cubic boron arsenide (110) surface, thickness t = 10.2 Å by DFT-PBE => mean NN distance 2.049 angstrom, slab thickness d between the centres of the outermost atoms 8.840 angstrom, separation of the closest pair of atoms 2.008 angstrom
SnBiSbTe₄ in #166, two-dimensional structure, 2L by r²SCAN+rVV10 => mean NN distance 3.073 angstrom, thickness excluding van der Waals radii 25.23 angstrom, average layer-to-layer distance 14.01 angstrom
Ru2ZnSi in P4/mmm, (110) surface, 8.2 Å film by DFT-PBEsol => mean NN distance 2.490 angstrom, slab thickness d between the centres of the outermost atoms 6.350 angstrom, separation of the closest pair of atoms 2.440 angstrom
NaTh₃ (111) surface in #221, thickness t = 5.7 Å by DFT-r2SCAN => mean NN distance 3.364 angstrom, separation of the closest pair of atoms 3.266 angstrom
TaRu2Al in P4/mmm, (110) surface, 6.5 Å film by DFT-PBEsol => mean NN distance 2.588 angstrom, slab thickness d between the centres of the outermost atoms 4.579 angstrom, separation of the closest pair of atoms 2.519 angstrom
ordered In₀.₅Ga₀.₅Sb (010) surface in #8, thickness t = 5.7 Å by DFT-PBEsol => mean NN distance 2.904 angstrom, slab thickness d between the centres of the outermost atoms 3.556 angstrom, separation of the closest pair of atoms 2.865 angstrom
tungsten digermanide (100) surface in #139, thickness t = 6.6 Å by DFT-r2SCAN => mean NN distance 2.620 angstrom, slab thickness d between the centres of the outermost atoms 5.133 angstrom, separation of the closest pair of atoms 2.579 angstrom
La2BiO2 in I4/mmm, (101) surface, 11.6 Å film by DFT-PBEsol => mean NN distance 2.499 angstrom, slab thickness d between the centres of the outermost atoms 10.14 angstrom, separation of the closest pair of atoms 2.212 angstrom